We ran r²SCAN on monoclinic Ir13O26(O2) [#10] and found that its K0 is 246 GPa.